Simulation summary

crystal & system & functional & remark & result \\
\hline
orthorhombic Pca2_1 Hf0.5Zr0.5O2 with Al and Gd on 3.12% and 3.12% of the cation sites and compensating V_O on 1.56% of the O sites & zero pressure, single Hf15Zr15AlGdO63 SQS realization, lowest switching path found with all atoms free to move independently, 32 f.u. & HSE06 on r2SCAN+rVV10 geometries & not checked against measurements & ferroelectric switching energy barrier 27.3 meV per formula unit \\
wurtzite ZnO with Cd on 25% of the cation sites & (0001) film at +1% biaxial strain, one quasi-random Zn36Cd12O48 cell, uniform polarization reversal through the layered hexagonal structure & PBEsol & not checked against measurements & ferroelectric switching energy barrier 183.2 meV per formula unit; E_reversed − E_initial (dopants fixed in place) 0.6 meV per formula unit; spontaneous polarization Ps (half the switched charge along c) 75.3 μC/cm² \\
Pca2₁ ZrO2 with 6.25% Nd on cation sites, compensated by vacancies on 1.56% of O sites & Zr30Nd2O63 SQS (one configuration), (001) film strained biaxially by +2%, collective polarization reversal, anions crossing the cation planes, Pbcm-mediated & PBEsol & not checked against measurements & ferroelectric switching energy barrier 136.8 meV per formula unit; E_reversed − E_initial (dopants fixed in place) 4.6 meV per formula unit; spontaneous polarization Ps (half the switched charge along c) 68.9 μC/cm² \\
vacancy-compensated, anion-doped Pca2₁ HfO2 with N on 3.12% of anion sites and 1.56% of O sites empty & (001) film, in-plane strain 0% (biaxial), Hf32O61N2 cell, uniform P → −P path via the tetragonal structure & r2SCAN+rVV10 & not checked against measurements & ferroelectric switching energy barrier 74.6 meV per formula unit; E_reversed − E_initial (dopants fixed in place) 14.9 meV per formula unit; spontaneous polarization Ps (half the switched charge along c) 50.0 μC/cm² \\
polar orthorhombic Hf0.5Zr0.5O2 (space group 29) with a cation-site Ti fraction of 12.5% & Hf14Zr14Ti4O64 SQS (one configuration), (001) film strained biaxially by 0%, collective polarization reversal, anions crossing the cation planes, Pbcm-mediated & LDA & not checked against measurements & ferroelectric switching energy barrier 118.7 meV per formula unit; E_reversed − E_initial (dopants fixed in place) 0.3 meV per formula unit; spontaneous polarization Ps (half the switched charge along c) 67.3 μC/cm² \\
polar orthorhombic (Pca21) Hf0.5Zr0.5O2 & (011) film at +2% biaxial strain, one quasi-random Hf16Zr16O64 cell, uniform polarization reversal with the polar and spacer layers swapping roles & r2SCAN & not checked against measurements & ferroelectric switching energy barrier 58.2 meV per formula unit; spontaneous polarization Ps (half the switched charge along c) 45.6 μC/cm² \\
wurtzite BeO with Mg on 16.7% of the cation sites & stress-free, one quasi-random Be40Mg8O48 cell, lowest unconstrained path found for polarization reversal in 48 formula units & LDA & not checked against measurements & ferroelectric switching energy barrier 46.9 meV per formula unit \\
wurtzite-structure GaN containing 8.33 at.% beryllium and 8.33 at.% germanium relative to total cations & zero pressure, single Ga40Be4Ge4N48 SQS realization, lowest switching path found with all atoms free to move independently, 48 f.u. & HSE06 on r2SCAN+rVV10 geometries & not checked against measurements & ferroelectric switching energy barrier 101.0 meV per formula unit \\